Calculated properties

SnSi4C5 in R3m, #160 by DFT (PBEsol) => a-axis length 3.173 angstrom, cell length c 39.21 angstrom, mass density 4.241 g cm⁻³, average nearest-neighbor distance 1.902 angstrom, minimum first-shell distance around C 1.850 angstrom, longest C bond length in the first coordination shell 2.052 angstrom
LiNa5S6 in Amm2 by HSE06@PBE => calculated minimum vertical band gap 2.821 eV
Ga5P4As in R3m by GFN1-xTB (tight binding) => Hill shear modulus 37.65 GPa, isotropic Young's modulus in the Voigt–Reuss–Hill (VRH) scheme 94.99 GPa, C11 123.1 GPa, C12 41.92 GPa, C13 34.23 GPa, C33 130.2 GPa
Ta2Hf2CN3 in P-6m2, #187 by PET-OMAD-S (machine-learned potential) => atomic volume 11.2 Å3/atom
NiFe in Cm, -1% biaxial strain in the (001) plane by DFT (PBE) => a-axis length 7.978 angstrom, b 3.510 angstrom, cell length c 7.174 angstrom, mass density 8.461 g cm⁻³, average nearest-neighbor distance 2.483 angstrom, minimum first-shell distance around Fe 2.473 angstrom [experiment: unstrained NiFe (tetrataenite, P4/mmm): density = 8.28 g/cm³]
NaNbO2S in P4/mmm, #123, under 20 GPa pressure by optB88-vdW => hole conductivity effective mass (directional harmonic mean) 0.208 m_e
HfZrO3Te in Pmm2, #25 by DFT (r2SCAN) => calculated minimum vertical band gap 1.296 eV
titanium vanadium oxide TiVO4 in Pc, #7, +1.5% [001] uniaxial strain by DFT (r2SCAN) => magnetic moment per atom 0.17 μB/atom